Task: estimate the HSE06 result for the Ti_{Si} defect in diamond cubic silicon (Fd-3m) (charge -1, spin 1/2, about D2d symmetry, nucleus: Si with 4 Si at 2.35 to 2.36 Å, 5.95 Å from the atom with the most spin, mean of 4 alike) (remark: sensitive to the k-mesh; the isotropic part lacks core polarization).
Answer: A_iso(²⁹Si) 1.73 MHz and anisotropic part b of the silicon-29 hyperfine interaction (where A∥ = a + 2b) 0.16 MHz